{"formula": "tetragonal Sc2MnGa", "sg": "P4/mmm", "xc": "MS-B86bl", "average DOS within approximately ±0.2 eV of the Fermi level [states/eV per atom]": 0.834, "average Fermi velocity [10⁵ m/s]": 3.157, "spin polarization near the Fermi level [%]": -40.30, "maximum atom-resolved spin moment [μB]": 3.619}